V_O with added N near the a-HfO2/a-In3GaZn2O8 interface, 0.1 angstroms inside the HfO2 (amorphous) from interface 1 by HISS (remark: one site in one model; includes a wider rearrangement of the stack; the same calculation in HSE06 missed its lab check) => transition level above valence band of amorphous In3GaZn2O8 (+5/+4) 1.78 eV, transition level above valence band of amorphous In3GaZn2O8 (+5/+1) 2.01 eV
C on O's site near the interface of amorphous Al2O3 on amorphous In3GaZn2O8, 0.3 Å into the amorphous Al2O3 from interface 1 by HISS (remark: one site in one model; a metastable level in HSE06; includes a wider rearrangement of the stack; the same calculation in HSE06 missed its lab check) => transition level above valence band of amorphous In3GaZn2O8 (+3/+2) 2.61 eV, transition level above valence band of amorphous In3GaZn2O8 (+1/0) 2.72 eV